Calculated properties

[PET-OMat-S (machine-learned potential)] Na2AgPO4 (I-42m), neutral Na-on-Ag antisite, 32-atom cell, from the pure elements: defect formation energy = -2.80 eV
[r2SCAN] SrTe₂ (Pnma, no. 62), neutral V_Te defect (7-fold site), supercell of 24 atoms, under strontium-rich conditions (remark: doubtful: the cells may differ in a second way, such as a distortion that only some of them made, so their differences needn't come from the stated change): defect formation energy = -0.58 eV
[r2SCAN] Ba2PdCuP2 (P-6m2), neutral Ba vacancy, 24-atom cell, from the pure elements: defect formation energy = 4.16 eV
[PBEsol] Ga₇P₄Sb₃ (Cm, no. 8), neutral Sb_P defect (site 3 of 4), 42-atom supercell, elemental reference states: defect formation energy = 0.45 eV
[MACE-MPA-0 (machine-learned potential)] Sn₆Ge₇Si₃ (Pm, no. 6), neutral Sn_Ge defect (site 2 of 7), 32-atom supercell, elemental reference states: defect formation energy = 0.02 eV
[PBEsol] PtAuAg2 (Pmm2), neutral Ag vacancy (next to 6 Ag, 4 Au and 2 Pt), 32-atom cell, from the pure elements: defect formation energy = 1.12 eV
[MACE-MPA-0 (machine-learned potential)] Mg₆Ag₅Sn (C2/m, no. 12), neutral V_Ag defect (site 3 of 3), 24-atom supercell, elemental reference states: defect formation energy = 0.64 eV
[HSE06] NaBa₃Ru₂O₉ (P3̄m1, no. 164), neutral Naᵢ defect, 30-atom supercell, elemental reference states (remark: doubtful: it includes the strain energy of another functional's geometry): defect formation energy = 0.28 eV
[PBEsol] AgZnIn (P3m1, no. 156), neutral V_In defect, 27-atom supercell, elemental reference states: defect formation energy = 0.45 eV
[HSE06] Ba₄BiI₅ (Immm, no. 71), neutral V_Ba defect (7-fold site), 30-atom supercell, elemental reference states (remark: doubtful: it includes the strain energy of another functional's geometry): defect formation energy = 4.40 eV
[HSE06] MgVGe (P4/nmm, no. 129), neutral v_V defect, 24-atom supercell, elemental reference states (remark: doubtful: it includes the strain energy of another functional's geometry): defect formation energy = 2.16 eV
[r2SCAN+SOC] Hf₂Zr₂N₃ (P1̄, no. 2), neutral V_N defect (next to 3 Hf and 3 Zr), 28-atom supercell, elemental reference states (remark: doubtful: it includes the strain energy of another functional's geometry): defect formation energy = 3.82 eV
[r2SCAN] YZr₂Cu₉ (R3̄m, no. 166), neutral V_Cu defect (site 3 of 3), 36-atom supercell, elemental reference states: defect formation energy = 1.57 eV
[MS-B86bl] In4GaAs5 (I-4), neutral As vacancy (next to 4 In), 40-atom cell, from the pure elements (remark: doubtful: it includes the strain energy of another functional's geometry): defect formation energy = 2.43 eV
[PBEsol+D3] Ca₂MgPAs (Cmc2₁, no. 36), neutral V_As defect, 30-atom supercell, elemental reference states (remark: doubtful: it includes the strain energy of another functional's geometry): defect formation energy = 3.98 eV
[PBEsol] Ca2Pd3Ag (R-3m), neutral Ag-on-Pd antisite, 24-atom cell, from the pure elements: defect formation energy = 0.52 eV